Simulation summary

With HSE06, we obtain for near-interface N vacancy in SiO₂/GaN(1-100) (0.5 Å into GaN from interface 1, local environment 3 Ga + 1 Si) (remark: one site in one model; one charge is only metastable; this method missed its lab check) an optical (vertical) defect level for charge -2 → -1, referenced to the valence band edge of GaN of 3.41 eV, a Franck-Condon relaxation energy in charge state -1 after the vertical transition from -2 of 0.72 eV and a mass-weighted displacement ΔQ between charge states -1 and -2 of 2.9 amu^½ Å.
Calculations on an O interstitial near the Al₂SiO₅/GaN(0001) interface (1.3 Å into a-Al₂SiO₅, interface 2 = N-face (000-1) GaN in contact with Al₂SiO₅, 2 Al + 1 Si bonding in the +2 charge state, 3 Al bonding in the -2 charge state) with HSE06 (remark: one site in one model; a metastable level; includes a wider rearrangement of the stack; its depth differs with its charge; this method missed its lab check; includes rebonding) yield an optical (vertical) defect level for charge -1 → -2, referenced to the valence band edge of GaN of 2.95 eV, a Franck-Condon relaxation energy in charge state -2 after the vertical transition from -1 of 2.27 eV and a mass-weighted displacement ΔQ between charge states -1 and -2 of 10.2 amu^½ Å.
Calculations on V_Al near the interface of coherently strained Al₀.₅Ga₀.₅N on GaN(0001) (1.0 Å from interface 2 into the Al₀.₅Ga₀.₅N facing the N-polar (000-1) face of GaN, bonded to 4 N) with HSE06 (remark: one site in one model; this method missed its lab check) yield an optical (vertical) defect level for charge -2 → -3, referenced to the valence band edge of GaN of 2.84 eV, a Franck-Condon relaxation energy in charge state -3 after the vertical transition from -2 of 0.75 eV, an optical (vertical) defect level for charge -3 → -2, referenced to the valence band edge of GaN of 1.52 eV, a Franck-Condon relaxation energy in charge state -2 after the vertical transition from -3 of 0.57 eV and a mass-weighted displacement ΔQ between charge states -2 and -3 of 1.6 amu^½ Å.